Relaxed structures from a DFT study of Cl substituting for Si at the metastable form of the coincidence interface of Si-terminated NiSi2(111) with N-terminated TiN(111)

They can include metastable forms and reference structures, such as a clean host or a free molecule. Learned potentials proposed many of the starting structures, and made any amorphous part.

A slab (ClN48Ni36Si71Ti36), relaxed in r2SCAN with the first 45 atoms held:
192
Lattice="9.52 3.2978 0 -7.616 6.5957 0 0 0 37.06" pbc="T T F"
Ti 0.23 1.734 12.432
Ti 2.212 3.739 12.417
Ti -0.53 4.455 12.404
Ti -3.425 4.989 12.533
Ti -6.394 5.539 12.548
Ti -2.58 2.3 12.554
Ti 7.956 2.834 12.62
Ti 5.018 3.283 12.619
Ti 4.136 5.991 12.556
Ti 1.374 6.605 12.563
Ti -1.523 7.114 12.591
Ti -4.482 7.619 12.559
N 1.815 2.122 13.595
N -0.968 2.896 13.588
N 1.079 4.915 13.586
N 6.617 3.94 13.657
N -1.768 5.422 13.721
N 0.097 7.712 13.653
N -2.883 8.163 13.653
N 0.018 0.171 13.757
N -3.869 3.402 13.806
N 3.673 4.339 13.753
N -4.79 5.954 13.805
N 2.978 7.175 13.816
Si -5.063 4.414 14.689
Si 0.92 1.249 14.901
Si -1.271 4.122 14.89
Si 2.285 4.577 14.89
Si 6.45 4.294 15.331
Si 0.495 7.688 15.328
Si -3.096 7.839 15.33
Ni -3.22 3.271 15.869
Ni -4.995 6.576 15.873
Ni 2.54 6.683 15.871
Ni 0.652 3.313 16.087
Ni 8.339 3.252 16.106
Ni 4.474 3.402 16.109
Ni -1.339 6.583 16.13
Si -1.232 2.18 16.622
Si 2.574 2.246 16.631
Si 0.606 5.511 16.635
Si 6.363 2.216 16.683
Si -3.17 5.428 16.709
Si 4.391 5.565 16.71
Si 2.633 8.836 16.715
N 0.004 0.007 6.516
N 4.776 1.659 6.526
N 1.918 2.204 6.501
N -0.951 2.757 6.5
N -3.806 3.308 6.519
N 6.666 3.854 6.528
N 3.822 4.407 6.516
N 0.964 4.966 6.5
N -1.897 5.514 6.512
N -4.75 6.053 6.518
N 2.866 7.162 6.52
N 0.007 7.715 6.527
Ti 1.592 0.561 7.323
Ti -1.262 1.108 7.331
Ti 3.501 2.761 7.33
Ti 0.643 3.31 7.298
Ti -2.212 3.861 7.318
Ti -5.069 4.409 7.335
Ti 5.408 4.957 7.342
Ti 2.549 5.506 7.323
Ti -0.311 6.06 7.326
Ti -3.167 6.612 7.337
Ti 1.593 8.252 7.343
Ti 6.355 2.21 7.362
N 0.315 1.654 8.839
N 2.24 3.852 8.839
N -0.625 4.42 8.835
N -2.549 2.211 8.867
N 7.933 2.769 8.886
N 5.084 3.298 8.886
N -3.481 4.96 8.879
N -6.343 5.509 8.884
N 4.133 6.053 8.883
N 1.289 6.622 8.866
N -1.567 7.162 8.881
N -4.426 7.69 8.865
Ti 0.004 0.01 10.014
Ti 1.914 2.192 9.979
Ti -0.959 2.765 9.974
Ti -3.813 3.312 10.035
Ti 3.82 4.407 10.013
Ti 0.976 4.97 9.973
Ti -1.896 5.514 9.998
Ti -4.752 6.047 10.036
Ti 2.873 7.166 10.043
Ti 6.653 3.863 10.066
Ti 0.024 7.722 10.061
Ti -2.845 8.24 10.06
N 1.581 0.55 11.249
N 0.642 3.308 11.178
N -2.216 3.877 11.239
N 2.562 5.499 11.249
N 6.355 2.213 11.346
N 3.509 2.708 11.268
N -5.07 4.408 11.297
N 8.212 4.427 11.269
N 5.385 4.946 11.3
N -0.27 6.092 11.259
N -3.146 6.6 11.29
N 1.592 8.277 11.301
Si -3.195 3.297 18.178
Si -5.029 6.577 18.18
Si 2.564 6.651 18.18
Si 0.655 3.314 18.301
Si 8.324 3.319 18.315
Si 4.426 3.361 18.316
Si -1.275 6.565 18.331
Ni -1.288 2.23 19.028
Ni 2.566 2.161 19.023
Ni 6.36 2.223 19.011
Ni 0.686 5.544 19.031
Ni -3.177 5.464 19.078
Ni 4.43 5.553 19.084
Ni 2.601 8.812 19.091
Si 0.642 1.126 19.798
Si -1.235 4.418 19.793
Si 2.549 4.389 19.782
Si 6.345 4.427 19.795
Si -3.15 7.684 19.795
Si 0.662 7.729 19.799
Si -5.059 4.414 19.869
Si -1.258 2.225 21.362
Si 2.567 2.181 21.351
Si 6.36 2.227 21.353
Si -3.164 5.492 21.384
Si 0.667 5.529 21.357
Si 4.451 5.526 21.389
Si 2.575 8.807 21.398
Ni 0.644 1.121 22.139
Ni -1.228 4.431 22.122
Ni 2.548 4.369 22.104
Ni 6.36 4.426 22.127
Ni -3.139 7.691 22.123
Ni 0.636 7.734 22.133
Ni -5.055 4.412 22.214
Si -3.125 3.324 22.932
Si 0.64 3.31 22.943
Si 4.468 3.297 22.891
Si 8.258 3.33 22.928
Si -5.056 6.63 22.932
Si -1.246 6.615 22.945
Si 2.533 6.586 22.867
Si 0.654 1.126 24.501
Si -5.054 4.417 24.519
Si -1.232 4.434 24.488
Si 2.546 4.365 24.452
Si 6.389 4.429 24.475
Si -3.142 7.707 24.476
Si 0.635 7.728 24.476
Ni 2.507 6.555 25.131
Ni -3.099 3.331 25.245
Ni 4.488 3.301 25.184
Ni 8.268 3.34 25.25
Ni -5.047 6.639 25.245
Ni 0.636 3.307 25.272
Ni -1.244 6.625 25.274
Si 4.458 5.521 25.89
Si 2.559 8.769 25.91
Si 2.571 2.238 26.056
Si 6.389 2.243 26.078
Si -3.165 5.542 26.089
Si 0.636 5.494 26.093
Si -1.237 2.21 26.154
Si 2.496 6.551 27.507
Si -3.157 3.362 27.622
Si 4.52 3.363 27.558
Si 0.647 3.27 27.706
Si 8.372 3.34 27.706
Si -1.274 6.669 27.66
Si -5.117 6.755 27.735
Ni 4.434 5.587 28.071
Ni 2.615 8.657 28.095
Ni 2.656 2.383 28.297
Ni 6.414 2.265 28.365
Ni 0.629 5.531 28.387
Ni -3.207 5.562 28.375
Ni -1.355 2.278 28.456
Ni 0.676 0.954 29.027
Si -1.294 4.531 29.042
Si 6.195 4.478 29.148
Si -3.163 7.802 29.072
Si 2.632 4.534 29.175
Si 0.712 7.749 29.183
Si 4.47 7.668 29.272
Si 2.565 8.875 30.388
Si 4.439 5.521 30.494
Cl -0.413 1.976 30.633

A slab (ClN48Ni36Si71Ti36), relaxed in r2SCAN with the first 45 atoms held:
192
Lattice="9.52 3.2978 0 -7.616 6.5957 0 0 0 37.06" pbc="T T F"
Ti 0.23 1.734 12.432
Ti 2.212 3.739 12.417
Ti -0.53 4.455 12.404
Ti -3.425 4.989 12.533
Ti -6.394 5.539 12.548
Ti -2.58 2.3 12.554
Ti 7.956 2.834 12.62
Ti 5.018 3.283 12.619
Ti 4.136 5.991 12.556
Ti 1.374 6.605 12.563
Ti -1.523 7.114 12.591
Ti -4.482 7.619 12.559
N 1.815 2.122 13.595
N -0.968 2.896 13.588
N 1.079 4.915 13.586
N 6.617 3.94 13.657
N -1.768 5.422 13.721
N 0.097 7.712 13.653
N -2.883 8.163 13.653
N 0.018 0.171 13.757
N -3.869 3.402 13.806
N 3.673 4.339 13.753
N -4.79 5.954 13.805
N 2.978 7.175 13.816
Si -5.063 4.414 14.689
Si 0.92 1.249 14.901
Si -1.271 4.122 14.89
Si 2.285 4.577 14.89
Si 6.45 4.294 15.331
Si 0.495 7.688 15.328
Si -3.096 7.839 15.33
Ni -3.22 3.271 15.869
Ni -4.995 6.576 15.873
Ni 2.54 6.683 15.871
Ni 0.652 3.313 16.087
Ni 8.339 3.252 16.106
Ni 4.474 3.402 16.109
Ni -1.339 6.583 16.13
Si -1.232 2.18 16.622
Si 2.574 2.246 16.631
Si 0.606 5.511 16.635
Si 6.363 2.216 16.683
Si -3.17 5.428 16.709
Si 4.391 5.565 16.71
Si 2.633 8.836 16.715
N 0.004 0.007 6.516
N 4.776 1.659 6.526
N 1.918 2.204 6.501
N -0.951 2.757 6.5
N -3.806 3.308 6.519
N 6.666 3.854 6.528
N 3.822 4.407 6.516
N 0.964 4.966 6.5
N -1.897 5.514 6.512
N -4.75 6.053 6.518
N 2.866 7.162 6.52
N 0.007 7.715 6.527
Ti 1.592 0.561 7.322
Ti -1.262 1.108 7.331
Ti 3.501 2.761 7.33
Ti 0.643 3.31 7.298
Ti -2.212 3.861 7.318
Ti -5.069 4.409 7.335
Ti 5.408 4.957 7.342
Ti 2.549 5.506 7.322
Ti -0.311 6.06 7.326
Ti -3.167 6.612 7.337
Ti 1.592 8.252 7.343
Ti 6.355 2.21 7.362
N 0.315 1.654 8.839
N 2.24 3.852 8.838
N -0.624 4.42 8.835
N -2.549 2.211 8.867
N 7.933 2.769 8.886
N 5.084 3.298 8.885
N -3.481 4.961 8.879
N -6.343 5.509 8.884
N 4.133 6.053 8.883
N 1.289 6.622 8.866
N -1.567 7.162 8.881
N -4.426 7.69 8.865
Ti 0.004 0.01 10.014
Ti 1.914 2.192 9.978
Ti -0.959 2.765 9.973
Ti -3.813 3.312 10.035
Ti 3.82 4.407 10.013
Ti 0.976 4.97 9.973
Ti -1.896 5.514 9.998
Ti -4.751 6.046 10.036
Ti 2.873 7.166 10.043
Ti 6.653 3.863 10.066
Ti 0.024 7.722 10.062
Ti -2.845 8.24 10.06
N 1.581 0.55 11.249
N 0.642 3.308 11.178
N -2.216 3.877 11.238
N 2.562 5.499 11.249
N 6.355 2.213 11.345
N 3.509 2.708 11.268
N -5.07 4.408 11.297
N 8.212 4.426 11.269
N 5.385 4.945 11.3
N -0.27 6.092 11.259
N -3.146 6.6 11.29
N 1.592 8.277 11.301
Si -3.199 3.297 18.177
Si -5.03 6.581 18.181
Si 2.564 6.648 18.18
Si 0.656 3.311 18.301
Si 8.32 3.317 18.313
Si 4.426 3.357 18.316
Si -1.275 6.559 18.33
Ni -1.296 2.229 19.021
Ni 2.569 2.167 19.04
Ni 6.362 2.214 19.012
Ni 0.688 5.539 19.033
Ni -3.181 5.464 19.081
Ni 4.43 5.546 19.086
Ni 2.597 8.812 19.079
Si 0.639 1.126 19.787
Si -1.237 4.416 19.79
Si 2.548 4.394 19.802
Si 6.344 4.418 19.793
Si -3.15 7.681 19.803
Si 0.665 7.723 19.799
Si -5.066 4.411 19.857
Si -1.265 2.224 21.351
Si 2.57 2.192 21.368
Si 6.36 2.209 21.354
Si -3.174 5.489 21.385
Si 0.666 5.526 21.36
Si 4.448 5.521 21.392
Si 2.571 8.808 21.382
Ni 0.639 1.127 22.115
Ni -1.233 4.43 22.12
Ni 2.547 4.392 22.142
Ni 6.36 4.406 22.125
Ni -3.138 7.681 22.14
Ni 0.648 7.722 22.129
Ni -5.075 4.408 22.191
Si -3.144 3.319 22.889
Si 0.64 3.308 22.928
Si 4.458 3.288 22.898
Si 8.274 3.313 22.91
Si -5.067 6.619 22.925
Si 2.535 6.603 22.93
Si -1.235 6.614 22.951
Si 0.673 1.104 24.481
Si -5.068 4.429 24.512
Si -1.248 4.441 24.478
Si 2.536 4.378 24.498
Si 6.37 4.398 24.453
Si -3.149 7.683 24.505
Si 0.66 7.714 24.479
Ni -3.136 3.327 25.165
Ni 0.624 3.298 25.24
Ni 4.46 3.29 25.183
Ni 8.286 3.306 25.216
Ni -5.059 6.615 25.21
Ni 2.523 6.609 25.231
Ni -1.218 6.614 25.277
Si 4.463 5.509 25.886
Si -1.301 2.204 26.001
Si 6.378 2.225 26.04
Si 2.563 2.164 26.131
Si 0.658 5.484 26.094
Si -3.183 5.552 26.092
Si 2.624 8.821 26.119
Si 0.566 3.135 27.548
Si -3.183 3.341 27.507
Si 8.442 3.316 27.538
Si 4.497 3.27 27.557
Si 2.563 6.588 27.596
Si -1.201 6.591 27.677
Ni 4.471 5.462 28.062
Ni -1.435 2.2 28.264
Ni 6.432 2.233 28.321
Ni 2.588 2.414 28.407
Ni 0.708 5.398 28.399
Ni -3.1 5.489 28.353
Ni 2.634 8.68 28.408
Si -3.187 7.711 28.895
Si -4.95 4.288 29.1
Si -1.288 4.378 29.113
Si 0.655 7.629 29.139
Ni 0.491 1.199 29.155
Si 6.149 4.509 29.245
Si 2.751 4.575 29.312
Si 0.805 3.329 30.019
Si 8.072 3.371 29.985
Cl -6.027 6.473 30.529
Si 4.482 5.67 30.558
